First-principles data

When TaSi in P2₁3, #198 is calculated with r2SCAN meta-GGA, the ρ_calc is 11.00 g cm⁻³, the mean NN distance is 2.543 angstrom, the lattice parameter a is 5.016 angstrom and the mean bond length between the Ta site and its 13 nearest neighbours is 2.870 angstrom.
We ran r2SCAN meta-GGA on CaGeC in P4/nmm, #129 and found that its ρ_calc is 3.856 g cm⁻³, its mean NN distance is 2.055 angstrom, its lattice parameter a is 3.765 angstrom, its c lattice constant is 7.578 angstrom and its average distance from the C site to its first coordination shell is 1.802 angstrom.